{"formula": "Ba₃PtO₄", "sg": "I4/mmm", "case": "(001) in-plane biaxial strain of -0.5%", "xc": "BEEF-vdW", "remark": "without LO-TO splitting", "highest zone-center phonon [cm⁻¹]": 594}